Simulation summary

formula  space group  system  method  remark  result
K<sub>2</sub>CdSiTe<sub>4</sub> (100) surface  I-42m, #121  film thickness 8.5 Å  DFT (LDA)  -  IP 5.54 eV
Rb<sub>2</sub>CaCdF<sub>6</sub>  Fm-3m, #225  Al<sub>Cd</sub> defect, 1 out of 4  hybrid DFT (HSE06)  doubtful: it includes the strain energy of another functional's geometry  substitutional energy -1.42 eV
Cd<sub>6</sub>SeTe<sub>5</sub>  P3m1, #156  neutral v<sub>Cd</sub> defect (site 4 of 6), 36 atoms/cell  DSH  doubtful  M<sub>tot</sub> per cell 0.500 μ_B; maximum site-projected spin moment 0.128 μ_B
NiAu<sub>2</sub>  I4/mmm, #139  Ag<sub>Au</sub> defect, 1 out of 18  r2SCAN+rVV10  doubtful: it includes the strain energy of another functional's geometry  substitutional energy 0.07 eV
In<sub>2</sub>GeTe<sub>6</sub> (100) surface  C2/c, #15  film thickness 12.4 Å  N12-SX  -  computed E<sub>g</sub>^dir 0.603 eV
Mn2SnS6  C2/m  neutral S vacancy (next to 1 Mn and 2 Sn), 27-atom cell, from the pure elements  rVV10  -  E<sub>form</sub> 1.22 eV
La<sub>2</sub>Cu<sub>5</sub>Au  Amm2, #38  -  PET-OMat-S (machine-learned potential)  -  arithmetic mean of the Voigt and Reuss shear moduli 22.06 GPa; Hill Young's modulus E<sub>H</sub> 60.33 GPa; largest normal-mode wavenumber at the simulation cell's Brillouin-zone center 192.8 cm⁻¹; mixing energy relative to LaAu<sub>3</sub> and LaCu<sub>3</sub> in the P63/mmc structure -7.168 meV/atom; VRH Poisson's ratio 0.367; longitudinal sound speed in the polycrystalline material 3.550 km/s
TiMo2SiC4  P3m1  (11-20) surface, 8.3 Å film  r2SCAN+SOC  -  CBM depth below vacuum 4.11 eV
Y3PdCu2  P4/mmm  neutral Cu vacancy, 24-atom cell  hybrid DFT (HSE06)  -  average DOS within approximately ±0.4 eV of the Fermi level 0.626 states/eV per atom
Pb<sub>4</sub>GeTe<sub>5</sub>  I4, #79  -  hybrid DFT (HSE06)  -  V/N 33.4 Å³/atom
TaSi<sub>2</sub> (tantalum disilicide)  P3<sub>1</sub>12, #151  W<sub>Ta</sub> defect, 1 out of 9  DFT (LDA)  -  average DOS within approximately ±0.4 eV of the Fermi level 0.297 states/eV per atom
BaPd<sub>2</sub>Au (11-20) surface  R-3m, #166  film thickness 4.6 Å  r2SCAN+SOC  -  γ<sub>surf</sub> 1.01 J/m²
ScAgTe<sub>2</sub>O<sub>8</sub>  Cmmm, #65  -  mBEEF  doubtful: it includes the strain energy of another functional's geometry  formation energy per atom -1.53 eV atom⁻¹
TiTaO<sub>4</sub> (001) surface  P2/c, #13  film thickness 5.0 Å  hybrid DFT (HSE06)  -  maximum site-projected spin moment 0.398 μ_B
Nb<sub>3</sub>Te<sub>4</sub>  P6<sub>3</sub>/m, #176  Bi<sub>Nb</sub> defect, 1 out of 12  hybrid DFT (HSE06)  -  average DOS within approximately ±0.4 eV of the Fermi level 0.292 states/eV per atom
LaMn<sub>3</sub>Ge<sub>2</sub> (10-10) surface  P6<sub>3</sub>/mmc, #194  film thickness 3.5 Å  DFT (r2SCAN)  -  magnetic moment per atom 2.09 μ_B/atom